Computed values

crystal, case, theory, remark, co-adsorption energy of both molecules before reaction (negative if bound) [eV]
amorphous SiO2 with an OH coverage of 4.1 nm⁻², "etch step (*O)2SiF2 + HF(g) + NH3(g) → (*O)SiF3 + *OH + NH3(g) (HF breaking the Si-O back bond, with NH3 as the proton's relay; once the site has reacted with 1 HF), at a site where one Si atom starts bonded to F at 1.57, F at 1.58, O at 1.59, O at 1.61 Å, 1.45 nm² cell", HSE06-D3(BJ)//r2SCAN+rVV10, "not checked against measurements; a proton is already shared or passed in the adsorbed state; one patch of a glass that a learned potential made; one site of one small amorphous model; the surface is metastable, as it has a lower form", -1.74